Ti substituting for Si at the (113) twin boundary in C54 TiSi2, 1.4 solute atoms per nm², with a the shortest axis and c the longest | r2SCAN (remark: not checked against measurements) | segregation energy from the same sort of site in bulk TiSi₂ (negative if bound) at the most stable site: -1.84 eV